Computed values

NpY3Na3S8 in #166 by r²SCAN shifted to the HSE06 gap -> photon energy hν at the 1 per micron onset of direct absorption 3.16 eV, calculated absorption edge offset above Eg 0.08 eV, photon energy hν at the 10 per micron onset of direct absorption 3.99 eV, linear absorption coefficient (direct transitions, 589 nm) 0.00 per μm, ideal solar cell efficiency for a 0.5 μm thick absorber with direct absorption only 1.5 %
U2Tl2S5 in #64 by r²SCAN+rVV10 -> ΔE_hull 18 meV/atom, E_coh per atom 4.92 eV/atom, crystal density 7.73 g cm⁻³, heat of formation with spin-orbit effects included -1.316 eV/atom
La3MgIn3 in C2/m by r²SCAN -> mean Bader charge on lanthanum atoms 1.29 e, mean Bader charge on magnesium atoms 1.26 e, mean Bader charge on indium atoms -1.71 e
Ag2Au8Bi in C2/m by r²SCAN -> reflectivity at 450 nm 54 %, reflectivity at 550 nm 63 %, reflectivity at 633 nm 73 %, reflectivity at 650 nm 74 %
Zn2MnTe3 in P3m1 by r²SCAN+rVV10 -> EFG Vzz (Mn) -0.39 ×10²¹ V/m², asymmetry parameter of the electric field gradient at Mn 0.08, Mn quadrupolar coupling constant CQ (absolute value) 3.14 MHz, highest pure quadrupole resonance frequency of manganese 0.941 MHz
C2H6N10 in P-1 by r²SCAN+rVV10 -> electron band mass 8.60 m_e
V2Se3 in #2 by r²SCAN (remark: metallic, and in good metals electrons carry most of the heat) -> Pugh's ratio B/G 1.58, longitudinal speed of sound 4.73 km s⁻¹, transverse wave speed cT 2.77 km s⁻¹, average sound speed v_avg 3.07 km s⁻¹, Debye temperature 335 K, minimum lattice thermal conductivity 0.77 W/mK
NaBa4Am3O12 in Im-3m by r²SCAN -> magnitude of the spin contribution to the americium magnetic moment in the presence of SOC 3.56 Bohr magnetons
C6H12CoN8O8 in #2 by r²SCAN+rVV10 -> rigidity modulus 8.4 GPa, tensile modulus 22.2 GPa, Poisson ratio 0.33, crystal density 1.84 g cm⁻³, K 15.1 GPa, universal anisotropy index (5G_V/GR + KV/KR − 6) 5.4
Zn16RhLa2 in #160 by r²SCAN -> rigidity modulus 45.0 GPa, tensile modulus 116 GPa, Poisson ratio 0.29, crystal density 7.69 g cm⁻³, K 90.0 GPa, universal anisotropy index (5G_V/GR + KV/KR − 6) 0.03
Zn7IrSr2 in #115 by r²SCAN -> Ir 5d orbital occupancy per atom 8.7, normalized first moment of the occupied Ir 5d projected density of states about EF -2.12 eV, Zn 3d orbital occupancy per atom 10, normalized first moment of the occupied Zn 3d projected density of states about EF -7.37 eV
PdCa3Sb2 in #62 by r²SCAN+rVV10 -> calculated band gap 0.34 eV